Ag substituting for Zr in ZrO2 (P42/nmc) (1 in 8) was studied in GW (G0W0 from r2SCAN), where its computed maximum bandgap in the neighbourhood of the Fermi energy equals 2.906 eV and its computed ε(lowest unoccupied) − ε(highest occupied) equals 1.351 eV. Experimentally, undoped ZrO2 (tetragonal, P42/nmc) has a band gap of 5.8 eV. Within r2SCAN+rVV10, Cl substituting for Se in Pb4SSeTe2 (R-3m) (1 in 4) is found to have a computed maximum bandgap in the neighbourhood of the Fermi energy of 0.588 eV and a computed ε(lowest unoccupied) − ε(highest occupied) of 0.000 eV. Within DD-RSH-CAM, AuO6Sc3 (P-1, No. 2) is found to have a computed maximum bandgap in the neighbourhood of the Fermi energy of 4.760 eV and a computed ε(lowest unoccupied) − ε(highest occupied) of 4.760 eV. Within hybrid DFT (HSE06), Si-site Sn in Cu2Se2SiTe2Zn (Fmm2, No. 42) (1/4 substitution) is found to have a computed maximum bandgap in the neighbourhood of the Fermi energy of 0.797 eV and a computed ε(lowest unoccupied) − ε(highest occupied) of 0.797 eV.